Simulation summary

AgCu9 [C2/m] by GGA-PBEsol => elastic Debye temperature 352.2 K
Rb2RuCl4Br2 (100) [I4/mmm], 3.6 Å film by HSE => largest spin moment on one atom 1.571 μB